First-principles data

| compound | case | method | remark | log10 of the unblocked reaction probability per gas-surface encounter at 300 °C (no blocking by the layer) |
|---|---|---|---|---|
| loss of one Cl atom from adsorbed IrCl(CO)3 to the Ir(111) surface, leaving Ir(CO)3* and Cl*, at a C2H5 precoverage of 3.9 per nm² | 1.03 nm² cell | harmonic transition-state theory on rev-vdW-DF2 | this method missed its lab check on clean surfaces' barriers; the saddle has no imaginary mode on a rigid slab; may be too fast, as any rise to the separated fragments isn't counted | 0.0 |
| the reaction HCHO* → CH2* + O* on Mo(110) precovered with 1.8 CH2CHCHCH2 per nm² | 1.12 nm² cell | harmonic transition-state theory on rev-vdW-DF2 | this method missed its lab check on clean surfaces' barriers; the layer has a lower arrangement that the search missed; any barrier to entering the layer is left out | 0.0 |
| dissociation of adsorbed N2H4 into 2 adsorbed NH2 on Rh(211) at a Cp precoverage of 1.7 nm⁻² | 1.78 nm² cell | harmonic transition-state theory on rev-vdW-DF2 | this method missed its lab check on clean surfaces' barriers; the search may have missed a lower arrangement of the layer; any barrier to entering the layer is left out | 0.0 |
| surface reaction CH3OH_ads → CH2OH_ads + H_ads on Ru(0001) with 5.9 × 10¹⁴ cm⁻² of preadsorbed Cl | 1.02 nm² cell | harmonic transition-state theory on optB88-vdW//rev-vdW-DF2 | the same calculation in rev-vdW-DF2 missed its lab check on clean surfaces' barriers; any barrier to entering the layer is left out | -3.6 |